Calculated properties

Q: What does ωB97M-V without VV10//ωB97X-D3(BJ) give for gaseous AsMe2(NHMe) (name: dimethyl(methylamino)arsine)?
A: The dipole moment is 1.11 D.

Task: estimate the scalar-relativistic r²SCAN result for a single gas-phase pair of neutral Be and S atoms (lowest-energy state found, μ > 0 for S(δ+) polarity).
Answer: electric dipole moment μ(r = 0.07 Å) 1.95 D, electric dipole moment μ(r = 0.1 Å) 3.66 D, electric dipole moment μ(r = 0.125 Å) 3.87 D, electric dipole moment μ(r = 0.15 Å) 4.00 D, electric dipole moment μ(r = 0.2 Å) -2.21 D and electric dipole moment μ(r = 0.25 Å) -1.77 D

Task: estimate the PBE0-D3(BJ) result for gaseous AuMe3(C2H4).
Answer: dipole moment 2.15 D, orbital energy of the HOMO -6.59 eV, computed HOMO/LUMO gap, ΔE_H-L 6.24 eV, zero-point energy (ZPE) 432.7 kJ/mol, S° at T = 298 K 411 J/(mol K) and harmonic frequency of the mode with the highest IR intensity 3046 cm⁻¹

Q: What does ωB97M-V without VV10//ωB97X-D3(BJ) give for gaseous GaMe(OMe) (name: methoxo(methyl)gallium)?
A: The dipole moment is 1.03 D.